Q: What does GGA-PBEsol give for the VCr₂(001) surface (space group I4/mmm) (film thickness 4.3 Å) (remark: doubtful)?
A: The surface energy is 3.9 J m-2.

Q: What does GGA-PBEsol give for a neutral vacancy on the bismuth sublattice in Bi₂InSe₄Cl (space group C2/m) (cell size N_atoms = 24) (remark: doubtful)?
A: The calculated widest DOS gap near the Fermi level EF is 0.325 eV.

Q: What does MS-PBEl give for S substituting for Se (site 1 of 3) in Cr7Se8 (space group C2/m) (1 in 16) (remark: doubtful: it includes the strain energy of another functional's geometry)?
A: The substitution energy is 0.3 eV.

Q: What does HSE give for the Cd₅OS₄(100) surface (space group I4̄m2) (film thickness 4.1 Å) (remark: doubtful: the cells may differ in a second way, such as a distortion that only some of them made, so their differences needn't come from the stated change)?
A: The electron affinity χ is 3.7 eV.

Q: What does r²SCAN give for Ba2Sr2PdAu3 (space group Pmm2)?
A: The cell volume per atom is 31 Å^3/atom.

Task: estimate the r²SCAN result for the (10-10) surface of Hf2ZnC (space group P63/mmc) (8.4 Å film).
Answer: calculated bandgap 0.0 eV

Task: estimate the TM result for phosphorus-site tin (site 4 of 4) in InAl₂BP₄ (space group Pm) (on 1 of 16 sublattice sites) (remark: doubtful).
Answer: total spin magnetic moment of the cell 0.466 μ_B and largest atomic spin magnetic moment 0.099 μ_B

Q: What does GGA-PBEsol give for andalusite-type Al₂GeO₅?
A: The average electron effective mass is 0.40 mₑ.

Task: estimate the r²SCAN result for La₂YAg₆Al₆ (space group Fmmm).
Answer: average distance d_avg from La to the 16 nearest atoms 3.455 Å

Q: What does rev-vdW-DF2 give for the (110) surface of Nb2MoZn (space group P4/mmm) (11.5 Å film)?
A: The work function φ is 5.0 eV.

Q: What does vdW-DF-C09 give for Ta2Nb2SeS11 (space group Pm) (remark: doubtful: it includes the strain energy of another functional's geometry)?
A: The formation energy is -1.2 eV/atom.

Task: estimate the MGGAC result for a neutral Hf vacancy (8-fold site) in Hf4MoPd3 (space group P4/mmm) (32-atom cell).
Answer: D(E) averaged from about 0.4 eV below to about 0.4 eV above EF 0.788 states/eV per atom

Q: What does GGA-PBEsol give for nitrogen-site carbon (site 8 of 8) in Hf₂Zr₅TaN₈ (space group P1) (on 1 of 16 sublattice sites)?
A: The substitution energy is 2.1 eV.

Q: What does vdW-DF-cx give for Nb₃VRh₄In₂ (space group Amm2) (remark: doubtful: it includes the strain energy of another functional's geometry)?
A: The energy relative to the composition-weighted average of V₂Rh₂In and Nb₂Rh₂In in their I4/mmm forms is 21.55 meV/atom.

Q: What does HSE give for rhodium-site iron in ZrRhP (space group Pnma) (on 1 of 8 sublattice sites)?
A: The D(E) averaged from about 0.4 eV below to about 0.4 eV above EF is 0.233 states/eV per atom.

Task: estimate the GGA-PBEsol result for the CuAsO₄(110) surface (space group I4₁md) (film thickness 4.5 Å).
Answer: VBM depth below vacuum 8.0 eV

Q: What does GGA-PBEsol give for WMoCuAl9 (space group P312)?
A: The D(E) averaged from about 0.4 eV below to about 0.4 eV above EF is 0.478 states/eV per atom.

Task: estimate the r²SCAN result for a neutral Ge vacancy (site 1 of 3) in Ge3Si3N8 (space group Cc) (28-atom cell).
Answer: total spin magnetic moment of the cell 2 μ_B and largest atomic spin magnetic moment 0.669 μ_B

Q: What does GGA-PBEsol give for the Ti₅Nb(010) surface (space group Amm2) (film thickness 6.5 Å)?
A: The work function φ is 3.4 eV.

Task: estimate the r²SCAN result for NiBiTe (space group Pmn2₁).
Answer: cell volume per atom 23 Å^3/atom

Q: What does HSE give for the (100) surface of HfNi2Si2 (space group P4/nmm) (5.5 Å film)?
A: The calculated bandgap is 0.0 eV.

Q: What does r²SCAN give for La₆Ag₃Au (space group Amm2)?
A: The formation energy is -0.3 eV/atom.

Task: estimate the r²SCAN result for the MnNiCu₂(100) surface (space group I4/mmm) (film thickness 5.3 Å).
Answer: work function φ 4.5 eV

Q: What does HSE give for KCrS₂ (space group P3̄m1)?
A: The net spin moment is 0.8 μ_B/atom.